Computed values

We ran PBEsol on tungsten incorporated on the hafnium sublattice (W_{Hf}) in HfZrN2 (P-6m2) (1/9 substitution) and found that its electronic DOS in a window of about ±0.4 eV centered on the Fermi energy is 0.275 states/eV per atom. We ran r2SCAN on hafnium incorporated on the yttrium sublattice (Hf_{Y}) in Mg4LaY (F-43m) (1/8 substitution) and found that its length of lattice vector a is 8.633 angstrom, its mean dopant–neighbour distance over the 16 closest atoms is 3.565 angstrom and its change in cell volume per atom is -1.262 %. We ran HSE06 on In substituting for Tl in Cs2AgTlF6 (Fm-3m) (1 in 4) and found that its theoretical energy gap between occupied and unoccupied states is 2.411 eV. When Sb substituting for Cd in Cu2CdSiS4 (Pmn21) (1 in 4) is calculated with optB86b-vdW, the theoretical energy gap between occupied and unoccupied states is 0.153 eV. When CaB2H8 (P42/m) is calculated with PBEsol, the length of lattice vector a is 6.537 angstrom and the unit cell dimension c is 4.302 angstrom. When CaB2H8 (P42/m) is measured, a = 6.947, c = 4.366 Å (β). We ran HISS on tellurium incorporated on the selenium sublattice (Te_{Se}) (next to 2 Cu and 2 Ge) in orthorhombic Cu2GeSe3 (1/15 substitution) and found that its electronic DOS in a window of about ±0.4 eV centered on the Fermi energy is 0.021 states/eV per atom. When the MgInVCl6(11-20) surface (P312) (9.5 Å slab) is calculated with r2SCAN (remark: doubtful: the reference from which the result counts may be unsound), the surface energy σ is 0.17 J m-2. When lead incorporated on the indium sublattice (Pb_{In}) in Ti4InN (P2_1/m) (1/4 substitution) is calculated with PBEsol, the substitutional energy is 0.52 eV.